Task: estimate the rev-vdW-DF2 result for a 5-atom aluminum nucleus on the clean MgO(100) surface (unreacted with the surface) (remark: the same calculation in r2SCAN+rVV10 missed its lab check).
Answer: energy of the heaped or upright form less the flat-lying form -0.27 eV

Q: What does DFT (PBEsol) give for a 6-atom Au cluster on bare Ge(100), with buckled dimers (p(2×2)) (unreacted with the surface) (remark: the same calculation in r2SCAN+rVV10 missed its lab check; rests on an intact structure that is metastable against reacting with the surface)?
A: The energy of the heaped or upright form less the flat-lying form is 0.72 eV.

Task: estimate the r²SCAN+rVV10 result for a 5-atom Sn cluster on bare distorted cubic TaN(100) (unreacted with the surface) (remark: this method missed its lab check; the slab's magnetism may be an artefact; a soft, vacancy-free slab, unlike the real crystal).
Answer: energy of the heaped or upright form less the flat-lying form 0.39 eV

Task: estimate the HSE06+D3(BJ)//r²SCAN+rVV10 result for a cluster of 6 Ni atoms on a single layer of 1T-HfS2 (unreacted with the surface) (remark: the same calculation in r2SCAN+rVV10 missed its lab check; a larger cell may hold a lower, longer shape; rests on an intact structure that is metastable against reacting with the surface; the program warned about an electronic state; the flat form isn't level).
Answer: energy of the heaped or upright form less the flat-lying form 0.81 eV

Q: What does r²SCAN+rVV10 give for 4-atom tantalum cluster on the (110) surface of tungsten (unreacted with the surface) (remark: this method missed its lab check)?
A: The energy of the heaped or upright form less the flat-lying form is 3.01 eV.

Task: estimate the DFT (PBEsol) result for 3-atom iridium cluster on the (0001) surface of ruthenium (unreacted with the surface) (remark: the same calculation in r2SCAN+rVV10 missed its lab check).
Answer: energy of the heaped or upright form less the flat-lying form 1.77 eV

Task: estimate the RPBE result for a 5-atom Rh cluster on TiN(111) terminated by a complete O layer at the positions of the next N layer (unreacted with the surface) (remark: the same calculation in r2SCAN+rVV10 missed its lab check; rests on an intact structure that is metastable against reacting with the surface; the program warned about an electronic state; an idealized termination).
Answer: energy of the heaped or upright form less the flat-lying form -0.92 eV

Task: estimate the HSE06+D3(BJ)//r²SCAN+rVV10 result for a supported Pt_4 cluster on hydroxylated α-Al2O3(0001) at a bridging-OH density of 15.3 nm⁻² (unreacted with the surface) (remark: the same calculation in r2SCAN+rVV10 missed its lab check; the flat form isn't level).
Answer: energy of the heaped or upright form less the flat-lying form -1.86 eV